Computed values

- trigonal In4Al2N5Sb in P3m1: MACE-MPA-0 (machine-learned potential) (remark: doubtful: it includes the strain energy of another functional's geometry) ΔHf -0.32 eV/atom